First-principles data

Calculations on a Ge-for-Zn substitution (Ge(Zn)) in tetragonal spinel V2ZnO4 (1 out of 4) with DFT (r2SCAN) (remark: not the ground state) yield a lattice constant a of 5.996 Å, a c-axis length of 8.352 Å, a mean distance between the dopant and its 4 nearest neighbours of 2.059 Å and a relative change in mean atomic volume of 2.200 %.